Computed values

[r2SCAN+rVV10//rev-vdW-DF2] gaseous Zr2(thd)2(OiPr)6 in the saturated vapor over solid Zr2(thd)2(OiPr)6, molecular crystal, space group P-1, 1 formula unit per primitive cell, an ordered model of a disordered crystal (remark: the same calculation in rev-vdW-DF2 missed its lab check on differences between like compounds; melting and decomposition are ignored; a very soft mode may overstate the entropy and pressure): y_i at T_sat(1 Torr) = 0.24
[r2SCAN-D4//rev-vdW-DF2] gaseous Al3(OMe)3Cl6 in the saturated vapor over solid Al3(OMe)3Cl6, molecular crystal, space group P21/c, Z = 4 in the primitive cell (remark: the same calculation in rev-vdW-DF2 missed its lab check on differences between like compounds; melting and decomposition are ignored; this method overstates metal-organics' vapor pressures, on average over tenfold): y_i at T_sat(1 Torr) = 1
[rev-vdW-DF2] gaseous Cu2(C10H21N2)2 in the saturated vapor over solid Cu2(C10H21N2)2 (C10H21N2 has SMILES CCC(C)N=C(C)[N-]C(C)CC), molecular crystal, sp. gr. C2/c, Z_prim = 2, one ordered configuration of the disordered crystal (remark: this method missed its lab check on differences between like compounds; melting and decomposition are ignored; this method overstates metal-organics' vapor pressures, on average over tenfold; the crystal's structure is less sure, from a coarse mesh; a very soft mode may overstate the entropy and pressure; this functional's sublimation energies depend on the pseudopotentials): y_i at T_sat(1 Torr) = 1
[r2SCAN-D4//rev-vdW-DF2] gaseous MnC5O5 in the saturated vapor over solid Mn2(CO)10, molecular crystal, space group C2/c, Z = 2 in the primitive cell (remark: the same calculation in rev-vdW-DF2 missed its lab check on differences between like compounds; melting and decomposition are ignored; this method overstates metal-organics' vapor pressures, on average over tenfold): y_i at T_sat(1 Torr) = 1.5e-07
[rev-vdW-DF2] gaseous IrF5 in the saturated vapor over solid Ir4F20, molecular crystal, space group P21/c, 2 formula units per primitive cell, hypothetical packing copied from the Rh analogue (remark: this method missed its lab check on differences between like compounds; melting and decomposition are ignored; the crystal's vibrations may need more k-points; this functional's sublimation energies depend on the pseudopotentials): y_i at T_sat(1 Torr) = 9.3e-10
[r2SCAN-D4//rev-vdW-DF2] gaseous Ga2(NiPr2)2H4 in the saturated vapor over solid Ga2(NiPr2)2H4, molecular solid, C2/c, 2 f.u. per primitive cell, assumed isostructural with the aluminum analogue (remark: the same calculation in rev-vdW-DF2 missed its lab check on differences between like compounds; melting and decomposition are ignored; this method overstates metal-organics' vapor pressures, on average over tenfold; a very soft mode may overstate the entropy and pressure): y_i at T_sat(1 Torr) = 0.99
[rev-vdW-DF2] gaseous ZrC14H28O5 in the saturated vapor over solid Zr2(acac)2(OiPr)6, 1 formula unit per primitive cell of the P-1 molecular crystal (remark: this method missed its lab check on differences between like compounds; melting and decomposition are ignored; this method overstates metal-organics' vapor pressures, on average over tenfold; the volume may be wrong, to judge by measurements; this functional's sublimation energies depend on the pseudopotentials): y_i at T_sat(1 Torr) = 0.0029
[PBE0-D4//rev-vdW-DF2] gaseous Ga2(C7H13N2)2(Me)4 in the saturated vapor over solid Ga2(C7H13N2)2(Me)4 (C7H13N2 has SMILES CC(C)[N-]C1=NCCC1), molecular solid, P21/c, 2 f.u. per primitive cell, assumed isostructural with the aluminum analogue (remark: the same calculation in rev-vdW-DF2 missed its lab check on differences between like compounds; melting and decomposition are ignored; this method overstates metal-organics' vapor pressures, on average over tenfold): y_i at T_sat(1 Torr) = 0.0089
[PBE0-D4//rev-vdW-DF2] gaseous AlC4H13N2 in the saturated vapor over solid Al2(C2H7N2)2(Me)4 (C2H7N2 has SMILES CN(C)[NH-]), hypothetical molecular solid isotypic with the gallium analogue, P-1, Z(primitive) = 1 (remark: the same calculation in rev-vdW-DF2 missed its lab check on differences between like compounds; melting and decomposition are ignored; this method overstates metal-organics' vapor pressures, on average over tenfold; a very soft mode may overstate the entropy and pressure): y_i at T_sat(1 Torr) = 4.2e-13
[rev-vdW-DF2] gaseous Zn2(C10H24N3O)2(Et)2 in the saturated vapor over solid Zn2(C10H24N3O)2(Et)2 (C10H24N3O has SMILES CN(C)CC([O-])(CN(C)C)CN(C)C), 1 formula unit per primitive cell of the P-1 molecular crystal (remark: this method missed its lab check on differences between like compounds; melting and decomposition are ignored; this method overstates metal-organics' vapor pressures, on average over tenfold; this functional's sublimation energies depend on the pseudopotentials): y_i at T_sat(1 Torr) = 0.0012
[r2SCAN+rVV10//rev-vdW-DF2] gaseous SnF2 in the saturated vapor over solid Sn2F4, molecules joined by long bonds, space group C2/c, 4 formula units per primitive cell (remark: the same calculation in rev-vdW-DF2 missed its lab check on differences between like compounds; melting and decomposition are ignored): y_i at T_sat(1 Torr) = 0.37
[r2SCAN-D4//rev-vdW-DF2] gaseous WOCl4 in the saturated vapor over solid WOCl4, chain structure, space group I4, 1 formula unit per primitive cell (remark: the same calculation in rev-vdW-DF2 missed its lab check on differences between like compounds; melting and decomposition are ignored): y_i at T_sat(1 Torr) = 1
[PBE0-D4//rev-vdW-DF2] gaseous Pb2Br4 in the saturated vapor over solid PbBr2, chain structure, space group Pnma, 4 formula units per primitive cell (remark: the same calculation in rev-vdW-DF2 missed its lab check on differences between like compounds; melting and decomposition are ignored; the crystal's vibrations may need more k-points): y_i at T_sat(1 Torr) = 0.015
[PBE0-D4//rev-vdW-DF2] gaseous Al(tmeda)H3 in the saturated vapor over solid Al(tmeda)H3, chain structure, space group P21/c, 4 formula units per primitive cell (remark: the same calculation in rev-vdW-DF2 missed its lab check on differences between like compounds; melting and decomposition are ignored; this method overstates metal-organics' vapor pressures, on average over tenfold): y_i at T_sat(1 Torr) = 1
[PBE0-D4//rev-vdW-DF2] gaseous Al2(NEt2)2H4 in the saturated vapor over solid Al2(NEt2)2H4, molecular crystal, space group P21/c, Z = 2 in the primitive cell (remark: the same calculation in rev-vdW-DF2 missed its lab check on differences between like compounds; melting and decomposition are ignored; this method overstates metal-organics' vapor pressures, on average over tenfold; a very soft mode may overstate the entropy and pressure): y_i at T_sat(1 Torr) = 1
[r2SCAN-D4//rev-vdW-DF2] gaseous W4Cl16S4 in the saturated vapor over solid W4Cl16S4, molecular crystal, space group P21/c, Z = 2 in the primitive cell (remark: the same calculation in rev-vdW-DF2 missed its lab check on differences between like compounds; melting and decomposition are ignored): y_i at T_sat(1 Torr) = 2.2e-19
[r2SCAN-D4//rev-vdW-DF2] gaseous ZrC17H34O6 in the saturated vapor over solid Zr2(C8H13O3)2(OiPr)6 (C8H13O3 has SMILES CC([O-])=CC(=O)OC(C)(C)C), molecular crystal, space group P-1, 2 formula units per primitive cell (remark: the same calculation in rev-vdW-DF2 missed its lab check on differences between like compounds; melting and decomposition are ignored; this method overstates metal-organics' vapor pressures, on average over tenfold; a very soft mode may overstate the entropy and pressure): y_i at T_sat(1 Torr) = 0.085
[r2SCAN-D4//rev-vdW-DF2] gaseous Zn2Cl4 in the saturated vapor over solid ZnCl2, framework structure, space group Pna21, 4 formula units per primitive cell (remark: the same calculation in rev-vdW-DF2 missed its lab check on differences between like compounds; melting and decomposition are ignored): y_i at T_sat(1 Torr) = 0.019
[rev-vdW-DF2] gaseous Ga2(C8H15N2)2(Et)4 in the saturated vapor over solid Ga2(C8H15N2)2(Et)4 (C8H15N2 has SMILES CCC(C)N=C1CCC[N-]1), molecular crystal, space group P21/c, 2 formula units per primitive cell, hypothetical packing copied from the Al analogue (remark: this method missed its lab check on differences between like compounds; melting and decomposition are ignored; this method overstates metal-organics' vapor pressures, on average over tenfold; this functional's sublimation energies depend on the pseudopotentials): y_i at T_sat(1 Torr) = 2e-06
[r2SCAN-D4//rev-vdW-DF2] gaseous AlC5H12N in the saturated vapor over solid Al2(C5H10N)2H4 (C5H10N has SMILES C1CC[N-]CC1), molecular crystal, space group P21/c, 2 formula units per primitive cell (remark: the same calculation in rev-vdW-DF2 missed its lab check on differences between like compounds; melting and decomposition are ignored; this method overstates metal-organics' vapor pressures, on average over tenfold; a very soft mode may overstate the entropy and pressure): y_i at T_sat(1 Torr) = 1.5e-12
[r2SCAN-D4//rev-vdW-DF2] gaseous Ga2(OSiMe3)2Cl4 in the saturated vapor over solid Ga2(OSiMe3)2Cl4, molecular solid, P21/c, 2 f.u. per primitive cell, assumed isostructural with the aluminum analogue (remark: the same calculation in rev-vdW-DF2 missed its lab check on differences between like compounds; melting and decomposition are ignored; this method overstates metal-organics' vapor pressures, on average over tenfold): y_i at T_sat(1 Torr) = 1
[r2SCAN-D4//rev-vdW-DF2] gaseous Cu2(C7H12N3)2 in the saturated vapor over solid Cu2(C7H12N3)2 (C7H12N3 has SMILES C1CN=C2[N-]CCCN2C1), molecular crystal, space group P21/c, Z = 2 in the primitive cell (remark: the same calculation in rev-vdW-DF2 missed its lab check on differences between like compounds; melting and decomposition are ignored; this method overstates metal-organics' vapor pressures, on average over tenfold; a very soft mode may overstate the entropy and pressure): y_i at T_sat(1 Torr) = 1
[r2SCAN-D4//rev-vdW-DF2] gaseous Cu2(C10H19N2)2 in the saturated vapor over solid Cu2(C10H19N2)2 (C10H19N2 has SMILES CC(C)(C)N=C1CCC(C)(C)[N-]1), molecular crystal, space group P21/c, Z = 2 in the primitive cell (remark: the same calculation in rev-vdW-DF2 missed its lab check on differences between like compounds; melting and decomposition are ignored; this method overstates metal-organics' vapor pressures, on average over tenfold; a very soft mode may overstate the entropy and pressure): y_i at T_sat(1 Torr) = 1
[PBE0-D4//rev-vdW-DF2] gaseous LiC4H9O in the saturated vapor over solid Li8(OtBu)8, 1 formula unit per primitive cell of the I-4 molecular crystal (remark: the same calculation in rev-vdW-DF2 missed its lab check on differences between like compounds; melting and decomposition are ignored; this method overstates metal-organics' vapor pressures, on average over tenfold; the crystal's structure is less sure, from a coarse mesh): y_i at T_sat(1 Torr) = 5.9e-15
[r2SCAN-D4//rev-vdW-DF2] gaseous MoOF4 in the saturated vapor over solid MoOF4, chain structure, space group P21/c, 8 formula units per primitive cell (remark: the same calculation in rev-vdW-DF2 missed its lab check on differences between like compounds; melting and decomposition are ignored): y_i at T_sat(1 Torr) = 0.96
[PBE0-D4//rev-vdW-DF2] gaseous GaC12H27O3 in the saturated vapor over solid Ga2(OtBu)6, molecular crystal, space group P-1, 1 formula unit per primitive cell, hypothetical packing copied from the In analogue, an ordered model of a disordered crystal (remark: the same calculation in rev-vdW-DF2 missed its lab check on differences between like compounds; melting and decomposition are ignored; this method overstates metal-organics' vapor pressures, on average over tenfold): y_i at T_sat(1 Torr) = 2.8e-07
[r2SCAN+rVV10//rev-vdW-DF2] gaseous HfC10H30N6Si in the saturated vapor over solid Hf2(C6H18N4Si)2(NMe2)4 (C6H18N4Si has SMILES CN(C)[Si]([N-2])(N(C)C)N(C)C), molecular crystal, space group P21/c, 2 formula units per primitive cell (remark: the same calculation in rev-vdW-DF2 missed its lab check on differences between like compounds; melting and decomposition are ignored): y_i at T_sat(1 Torr) = 4.4e-13
[r2SCAN-D4//rev-vdW-DF2] gaseous AlC8H18NO in the saturated vapor over solid Al2(C6H12NO)2(Me)4 (C6H12NO has SMILES CC([O-])=NC(C)(C)C), molecular crystal, space group C2 (remark: the same calculation in rev-vdW-DF2 missed its lab check on differences between like compounds; melting and decomposition are ignored; this method overstates metal-organics' vapor pressures, on average over tenfold): y_i at T_sat(1 Torr) = 0.96
[r2SCAN+rVV10//rev-vdW-DF2] gaseous InBr3 in the saturated vapor over solid InBr3, layered structure, space group C2/m, 2 formula units per primitive cell (remark: the same calculation in rev-vdW-DF2 missed its lab check on differences between like compounds; melting and decomposition are ignored; the volume may be wrong, to judge by measurements): y_i at T_sat(1 Torr) = 0.51
[PBE0-D4//rev-vdW-DF2] gaseous Be2B4H16 in the saturated vapor over solid Be(BH4)2, structural motif: chains, space group: I41cd, formula units per primitive cell: 8 (remark: the same calculation in rev-vdW-DF2 missed its lab check on differences between like compounds; melting and decomposition are ignored): y_i at T_sat(1 Torr) = 0.0032
[PBE0-D4//rev-vdW-DF2] gaseous YC12H42N3Si6 in the saturated vapor over solid Y2(C4H14NSi2)6 (C4H14NSi2 has SMILES C[SiH](C)[N-][SiH](C)C), molecular crystal, space group P-1, Z = 2 in the primitive cell (remark: the same calculation in rev-vdW-DF2 missed its lab check on differences between like compounds; melting and decomposition are ignored; this method overstates metal-organics' vapor pressures, on average over tenfold): y_i at T_sat(1 Torr) = 1
[rev-vdW-DF2] gaseous W2F8S2 in the saturated vapor over solid WSF4, chain structure, space group Pca21, 8 formula units per primitive cell (remark: this method missed its lab check on differences between like compounds; melting and decomposition are ignored; this functional's sublimation energies depend on the pseudopotentials): y_i at T_sat(1 Torr) = 0.00011